ωB97X-D3(BJ) predicts that the silyl-transfer reaction SiH2I2 + SiH2Cl2 → SiH2ISiHCl2 + HI in the gas phase has a Si-Si distance (new bond in the first product) of 2.32 Å, a Si-Si Mayer bond order (new bond in the first product) of 0.92, a Hirshfeld partial charge on Si at the reaction center of the first product of 0.19 e, a d(H–I) of the new bond in the second product of 1.61 Å and a Mayer's bond order for the new hydrogen-iodine bond in the second-listed product of 0.99. r2SCAN on HSE06 geometries gives the phosphorus-phosphorus pair (P(Si)–P(Si)) in zircon-type ZrSiO4 (charge +1, spin 1/2, about Cs symmetry, nucleus: Zr with 8 O at 2.18 to 2.37 Å, with the most spin) (remark: this charge is never the stable one) an atomic spin population (Voronoi partitioning) of 0.628 electrons. rev-vdW-DF2 predicts that an ordered monolayer of the carboxylic acid C12H24O3 (R-COOH → RCOO* + ½ H2, R = 11-hydroxyundecyl) on (111) face of bare nickel (areal density 3.85 nm⁻², 1-molecule supercell) (remark: not checked against measurements; uncertain by about 0.2 μB) has a spin moment change Δms of the FM slab on coating of 0.1 μB per molecule. r2SCAN+rVV10 on rescaled rev-vdW-DF2 geometries gives Rh in place of one Pt atom in the top plane of the Pt(111) surface (remark: the same calculation in rev-vdW-DF2 missed its lab check on pure metals) a ΔE_sub (Rh from Rh(s), Pt to Pt(s)) of 0.36 eV and a segregation energy E_seg with respect to the same type of site at a depth of 4.6 Å (negative if this site is favoured) of 0.43 eV. PBEsol on r2SCAN geometries predicts that interstitial O (1.8 Å into the amorphous SiO2 from the electrode's outer plane; nearest its centre are O at 0.0 Å, Si at 1.6 Å and Ti at 1.8 Å) in a stack of sandwich of non-crystalline SiO2 between TiN(001) slabs (oxygen content raised by 1.7 atoms per nm²) (remark: atoms' shifts narrowly missed their lab check; one small model of the interface) has a Ti 2p ΔBE due to the defect (initial state, single atom, r = 3.8 Å from the defect centre) of 0.03 eV and a Si 2p ΔBE due to the defect (initial state, single atom, r = 3.8 Å from the defect centre) of -0.51 eV. DD-r2SCAN gives the vacancy-fluorine pair (V(La)–F(O)) in rhombohedral perovskite lanthanum aluminum oxide (most favourable atomic arrangement for each defect charge) (remark: not checked against measurements) a transition level ε(0/-) measured from the VBM of 1.00 eV. HSE06-D3(BJ) predicts that the band of the bend of OH bonded to Al and Hf (the lower in wavenumber of 2 such; one mode per cell) at the reacting site after the step O-H* + HfCl4 → O-HfCl3* + HCl on (10-10) face of AlN whose topmost Al atoms each carry one OH and whose topmost N atoms each carry one H (simulation cell of 0.9 nm²) (remark: the product may have lower forms; less sure, as it couples to atoms that were held) has a ν̃_harm of 666 1/cm. PBE0-D3(BJ)/SMD//B3LYP-D4 gives Cd-Se bond breaking by OH⁻(aq) in CdSe modeled as a Cd(OH)(H2O)2-SeH cluster (hydrolysis reaction, 3 additional explicit waters, etchant concentration 1 mol/L) (remark: this method missed its lab check; the change with temperature is unreliable; the metal has fewer neighbors than in many solids, so may react far more easily than its film; the metal may hold too few waters; ωB97M-V's barriers on metals are below measured ones) a log₁₀(k_TST/s⁻¹) per bond (80 °C, [etchant] = 1 M) of 3.7. optB88-vdW//rev-vdW-DF2 predicts that the elementary step SiH3CH3* → SiH2CH3* + H* on the Si-precovered (7.6 per nm²) Si-terminated IrSi(011) surface, axes b < a < c (A = 1.57 nm²) (remark: the same calculation in rev-vdW-DF2 missed its lab check on clean surfaces' barriers; the clean surface's value is doubtful) has a transition-state destabilization relative to the clean surface, both energies referenced to the gas (positive = less stable) of 0.21 eV. PBEsol ΔSCF on r2SCAN+rVV10 geometries predicts that a C atom (in C2H5Zn; bonded to 3 H and C) of the adsorbed product of the step O-H* + ZnEt2 → O-ZnEt* + C2H6 on Si0.5Ge0.5(100) with Si–OH and Ge–H on every dimer, alternating sides along the dimer row (θ = 0.82 nm⁻²) (remark: its lab check passed, but had no case like this; one random arrangement of the alloy; the product may have lower forms) has a C 1s binding energy (referenced to the vacuum level of the adsorbate-free surface, calibrated to one measured line) of 289.73 eV. HSE06 on r2SCAN geometries gives an O atom (bonded to 1 Ga and 3 Zn; 3.10 Å from the defect) at an O vacancy (charge 0; the missing O was bonded to 2 Ga and 1 Zn; nearest metals Ga at 1.5 Å, Ga at 1.6 Å, Zn at 2.3 Å, Zn at 3.3 Å and Ga at 3.6 Å) in gallium zinc oxide (amorphous, 1 Ga per 1 Zn) (remark: such values missed their lab check; a learned potential made the glass) a ¹⁷O quadrupolar coupling constant C_Q of -2.22 MHz. r2SCAN on HSE06 geometries gives a substitutional chromium atom (Cr(C)) in carbon (Fd-3m) (charge -1, spin 1/2, about D2d symmetry, nucleus: Cr with 12 C at 1.78 to 2.57 Å, part of the defect and with the most spin) an atomic spin population (Voronoi partitioning) of 0.946 electrons.